Calculated properties

| compound | case | functional | instantaneous restoring force experienced by Ti at time 9.01 fs [eV/Å] | instantaneous restoring force experienced by Ti at time 18.96 fs [eV/Å] | instantaneous restoring force experienced by Ti at time 28.37 fs [eV/Å] | instantaneous restoring force experienced by Ti at time 42.15 fs [eV/Å] | instantaneous restoring force experienced by Ti at time 58.84 fs [eV/Å] | instantaneous restoring force experienced by Ti at time 81.29 fs [eV/Å] |
|---|---|---|---|---|---|---|---|---|
| initially bare TiN(100), then modified (N replaced by O: 1.4 per nm²) | recoil ejection of Ti from the surface, kick along the outward normal to the Ti atom, which has 4 Ti-N and 1 Ti-O bonds to the surface and lies 0.20 Å below the highest atom, 0.71 nm² cell at 0 K, one trajectory after a recoil of 8.854 eV | r2SCAN molecular dynamics | 2.10 | 3.55 | 3.92 | 3.11 | 1.60 | 0.77 |